Calculated properties

With GGA-PBEsol, we obtain for the Ti impurity in a Σ5(001) twist boundary of FCC Cu (1.56 solute atoms per nm²) (remark: the same calculation in r2SCAN missed its lab check) a minimum segregation energy over all sites, relative to the most stable bulk Cu site (negative if bound) of -0.29 eV.